* Cu5CoSn2 (Pmm2, No. 25): MACE-MPA-0 (machine-learned potential) bulk elastic modulus 117 GPa